Computed values

With PBEsol, we obtain for Pb4STe3 (C2/m) (+1.5% uniaxial strain along [010], other dimensions held) (remark: doubtful) a mean electronic dielectric constant ε_∞ of 26.52 and a long-wavelength index of refraction (isotropic average) of 5.150. With r²SCAN+D3(BJ)-ATM, we obtain for FrInO2 (I-42d) a mean electronic dielectric constant ε_∞ of 3.723, a long-wavelength index of refraction (isotropic average) of 1.930 and a double refraction (n_e − n_o) of -0.039.